Computed values

DFT (LDA) gives the (100) surface of TiCuGeSi (space group P4/nmm, no. 129) (7.2 Å film) (remark: doubtful) a DOS near E_F (about ±0.2 eV) of 0.647 states/eV per atom.

HSEsol predicts that a 2D slab of In2TeSe (space group P-3m1, no. 164) (2 layers) has a theoretical E_gap of 1.45 eV.

vdW-DF3-opt2 gives the (11-20) surface of ScNbC2 (space group P63/mmc) (8.0 Å film) (remark: doubtful: it includes the strain energy of another functional's geometry) a surface energy σ of 3.02 J/m^2.

hybrid DFT (HSE06) gives the (110) surface of Ru4IrNiAl4 (space group P4mm) (8.3 Å film) a DOS near E_F (about ±0.2 eV) of 0.585 states/eV per atom.

hybrid DFT (HSE06) gives a neutral Ca vacancy (11-fold site) in Ca9In4N (space group P-1) (28-atom cell, from the pure elements) (remark: doubtful: it includes the strain energy of another functional's geometry) a formation enthalpy of 1.65 eV.

r2SCAN+SOC gives the (10-10) surface of Ir2Rh (space group P-3m1) (9.3 Å film) a surface energy σ of 2.89 J/m^2.

hybrid DFT (HSE06) gives a sheet of ZnIn2Se4 (remark: doubtful) an electron affinity of 6.51 eV.

hybrid DFT (HSE06) gives a neutral vacancy on the palladium sublattice (V_Pd) (14-fold site) in Sc2Pd3Sn2 (space group R3m, no. 160) (28-atom cell, from the pure elements) (remark: doubtful: it includes the strain energy of another functional's geometry) a formation enthalpy of 1.29 eV.

r2SCAN+SOC predicts that MgHfCuZn (space group F-43m) has a DOS near E_F (about ±0.4 eV) of 0.335 states/eV per atom.

hybrid DFT (HSE06) predicts that a neutral N vacancy (site 3 of 4) in V3W3N4 (space group P4mm) (40-atom cell, from the pure elements) (remark: doubtful: it includes the strain energy of another functional's geometry) has a formation enthalpy of 0.45 eV.

DFT (r2SCAN) predicts that the (110) surface of HgGeSb2 (space group I-42d, no. 122) (4.5 Å film) has a mean nearest-neighbor separation of 2.605 Å, a vertical distance between the film's topmost and bottommost nuclei of 3.531 Å and a shortest interatomic contact of 2.535 Å.

AM05 predicts that a neutral Rh vacancy in TaRhNi2 (space group Amm2) (32-atom cell) has a DOS near E_F (about ±0.4 eV) of 0.512 states/eV per atom.

DFT-PBEsol gives In7PbO12 (space group P1) (middle pair) a theoretical widest DOS gap near the Fermi level E_F of 0.602 eV and a theoretical occupied-unoccupied gap of 0.602 eV.

hybrid DFT (HSE06) gives Sr2TaNO3 (space group Cmcm) a theoretical E_gap of 1.97 eV.

r2SCAN+SOC gives the (001) surface of La2Au (space group Pnma, no. 62) (18.8 Å film) (remark: doubtful: it includes the strain energy of another functional's geometry) a surface energy σ of 0.82 J/m^2.

mBEEF predicts that aluminum replacing tantalum (Al_Ta) in tantalum diboride (space group P-3m1, no. 164) (1 in 18) (remark: doubtful: it includes the strain energy of another functional's geometry) has a ΔE_sub of 1.75 eV.

DFT-PBEsol predicts that CoCu2Al3 (space group P3m1, no. 156) has an elastic modulus C13 of 75.08 GPa, an elastic modulus C33 of 275.9 GPa, an elastic modulus C44 of 55.12 GPa, a maximum local spin moment of 0.556 Bohr magnetons, a ν_VRH of 0.305 and a speed of sound (longitudinal, polycrystalline) of 6.015 km s⁻¹.

r2SCAN+rVV10 gives Zn8S3Se4Te (space group Pm) a theoretical widest DOS gap near the Fermi level E_F of 1.358 eV and a theoretical occupied-unoccupied gap of 1.358 eV.

DFT (LDA) predicts that cadmium replacing indium (Cd_In) (14-fold site) in Y5AgIn4 (space group P4/mmm, no. 123) (1 in 16) (remark: doubtful: it includes the strain energy of another functional's geometry) has a ΔE_sub of 0.39 eV.

DFT (LDA) gives the (11-20) surface of LiLuSTe (space group P3m1) (6.1 Å film) (remark: doubtful: it includes the strain energy of another functional's geometry) a surface energy σ of 0.76 J/m^2.

rev-vdW-DF2 predicts that RhPt5 (space group P4/mmm, no. 123) has a DOS near E_F (about ±0.4 eV) of 1.516 states/eV per atom.

rVV10 gives antimony replacing bismuth (Sb_Bi) in BiTeO3I (space group P21/c, no. 14) (1 in 4) (remark: doubtful: the cell isn't fully relaxed) a ΔE_sub of 0.40 eV.

hybrid DFT (HSE06) predicts that neutral lithium at an interstitial site (Li_i) in Cd3Zn2S3Se2 (space group Imm2, no. 44) (30-atom cell) has a theoretical widest DOS gap near the Fermi level E_F of 1.905 eV and a theoretical occupied-unoccupied gap of 0.000 eV.

DFT (LDA) predicts that the (001) surface of ScGa2AlO6 (space group C2/c, no. 15) (10.3 Å film) has an ionization energy of 6.84 eV.

PBEsol+DMFT gives TiCrCo2 (space group P4/mmm, no. 123) a maximum dynamically screened moment of a d shell in the paramagnetic state of 3.038 Bohr magnetons and an instantaneous d-shell moment (maximum over sites) of 3.405 Bohr magnetons.

SOGGA predicts that a neutral P vacancy (site 4 of 6) in Ga2AlP3 (space group Cm) (36-atom cell) has a theoretical widest DOS gap near the Fermi level E_F of 0.946 eV and a theoretical occupied-unoccupied gap of 0.000 eV.

hybrid DFT (HSE06) predicts that a (001)-oriented slab of ScNiAl2 (about 13 Å thick, with Ga for the outermost Al) has a theoretical E_gap of 0.00 eV.

hybrid DFT (HSE06) predicts that CaNi4Sb2 (space group P42/mnm, no. 136) has a DOS near E_F (about ±0.4 eV) of 0.549 states/eV per atom.

DFT (LDA) gives a neutral vacancy on the zirconium sublattice (V_Zr) in Zr3InB (space group Pm-3m, no. 221) (35-atom cell, from the pure elements) (remark: doubtful: it includes the strain energy of another functional's geometry) a formation enthalpy of 3.78 eV.

DFT-PBEsol gives yttrium replacing lanthanum (Y_La) in LaInOSe2 (space group Aem2, no. 39) (1 in 8) a ΔE_sub of 0.18 eV.

hybrid DFT (HSE06) predicts that the (100) surface of CaFeNiAs2 (space group I-4m2, no. 119) (7.9 Å film) (remark: not the ground state; doubtful: it includes the strain energy of another functional's geometry) has a surface energy σ of 0.88 J/m^2.

SCAN predicts that a neutral magnesium antisite on the tin site (Mg_Sn) in MgIn2SnO6 (space group R3, no. 146) (40-atom cell) has a total magnetic moment per cell of 2 Bohr magnetons and a maximum local spin moment of 0.266 Bohr magnetons.